[PBEsol ΔSCF on r2SCAN+rVV10 geometries] HfO2(-111) (monoclinic, clean surface), surface O atom (bonded to 2 Hf, and to Zr of the adsorbate; level with the adsorbate-free surface's top heavy atom) beside intact adsorbed ZrCl4, surface concentration Γ = 0.76 nm⁻² (remark: its lab check passed, but had no case like this; partly dissociated, with a bond stretched by over 18%): E_B(O 1s) (adsorbate-free surface E_vac = 0, calibrated to one experimental line) = 535.76 eV, E_B(O 1s) − E_B(substrate O 1s) = 0.11 eV
[HSE06 ΔSCF on r2SCAN+rVV10 geometries] dehydrated amorphous SiO2 surface exposing strained silicon atoms and bearing 1.4 free OH groups per square nanometer, O atom (in OH; bonded to H, and to Si of the surface; accepting an H bond from O, donating an H bond to O) of reacted H2O (split into OH (on Si) and H (on O)), surface concentration Γ = 0.69 nm⁻² (remark: its lab check passed, but had no case like this; one small patch, and a learned potential made the glass; the surface is metastable, as it has a lower form; other products may be lower): E_B(O 1s) (adsorbate-free surface E_vac = 0, calibrated to one experimental line) = 538.86 eV, E_B(O 1s) − E_B(substrate O 1s) = 0.70 eV
[PBEsol ΔSCF on r2SCAN+rVV10 geometries] bare Ir(111), O atom (bonded to Ru, and to Ir of the surface; one of 3 alike) of intact adsorbed RuO4, coverage 0.98 per nm² (remark: its lab check passed, but had no case like this; at best metastable, as a reacted form is lower): O 1s core-level binding energy relative to E_F (calibrated against one experimental peak) = 529.42 eV
[PBEsol ΔSCF on r2SCAN+rVV10 geometries] adsorbate-free Cu(111), O atom (bonded to H, and to 3 Cu of the surface) of intact adsorbed OH, surface concentration Γ = 1.14 nm⁻²: O 1s core-level binding energy relative to E_F (calibrated against one experimental peak) = 531.29 eV